compound; system; theory; remark; E(+2/0) − EV in terms of the 4H-SiC valence band edge [eV]
C dangling bond (backed by three C, a C on a Si site of the top layer) with added SH near the interface of SiO2 on the polar faces of 4H-SiC (model 4); 1.1 Å inside 4H-SiC from interface 1, SiO₂/4H-SiC on the (0001) Si face; HISS; "one site in one model; a lower structure may be missing; the passivant also bonds to other atoms; its rebonding leaves an atom further out short of a bond; its depth differs with its charge; the same calculation in HSE06 missed its lab check"; 0.16